Calculated properties

Within r2SCAN+rVV10, Cs2BaThS4 in P2/m, #10 is found to have an average Bader volume per Cs atom of 39.1 Å3, an average Bader volume per Ba atom of 27.2 Å3, an average Bader volume per Th atom of 21.8 Å3 and an average Bader volume per S atom of 35.7 Å3.
Within r²SCAN, Ba2Mn2P2N in C2/m, #12 is found to have an average Bader volume per Ba atom of 25.8 Å3, an average Bader volume per Mn atom of 12.6 Å3, an average Bader volume per P atom of 28.6 Å3 and an average Bader volume per N atom of 15.4 Å3.